Computed values

antipovite (Cu₅O₁₀P₂) by r2SCAN+U -> highest magnetic moment on any atom 0.72 μB, magnetization 0.00 T, energy gain of the FM state over the most stable alternative spin configuration -16 meV per magnetic atom
F₆MgMnNi (space group P4̄2₁m, no. 113), temperature: 300 by r2SCAN+U -> r2SCAN+U BTE 4ph share of heat-carrying phonon scattering at room temperature 10.7 %, MFP above which phonons contribute half of κ_L at room temperature from the Boltzmann transport equation with r²SCAN+U 27.4 nm
Ga₂O₉Tb₄ (space group P2₁/c, no. 14), temperature: 300 by Boltzmann equation in PET-OMat, on a structure that the potential relaxed and DFT didn't -> relative coherence contribution to the lattice thermal conductivity at room temperature (BTE, machine-learned potential) 37.00 %, 4ph share of the total scattering rate of heat-carrying phonons at room temperature (phonon BTE with an ML potential) 10.0 %, phonon MFP at 50% of cumulative κ_L at room temperature from the Boltzmann transport equation with an MLIP 25.4 nm, κ_lat (a axis, 300 K, MLIP-BTE) 1.73 W m-1 K-1, bb component of the lattice thermal conductivity tensor at room temperature (BTE with MLIP force constants) 1.24 W m-1 K-1, c-axis κ_lat at room temperature from Boltzmann transport with a machine-learned force field 1.28 W m-1 K-1
HfTiN2 (space group P63/mmc) by r²SCAN -> compression modulus 266 GPa
Al₆C₁₁Zr₇ (space group R3̄m, no. 166) by r²SCAN -> magnetic moment per atom 0.0 Bohr magnetons per atom
O₆Ta₂Tl₃ (space group P6₃/mcm, no. 193) by r2SCAN+rVV10 -> theoretical density 9.44 g/cm3, energy relative to the most stable decomposition products 133 meV per atom, crystal binding energy relative to isolated atoms 5.86 eV per atom, DOS at the Fermi level 0.10 per eV per atom
Sr2Bi2ZnTi3O12 (space group C2) by r2SCAN, at 0 K, by one route -> spontaneous polarization 80.5 μC/cm²
rock salt lead telluride (space group Fm3̄m, no. 225), temperature: 600, bands: hse06, carriers: holes, doping: 19 by r2SCAN's bands fitted to HSE06's (with spin-orbit coupling) -> SOC-included HSE06 gap of the input bands 0.20 eV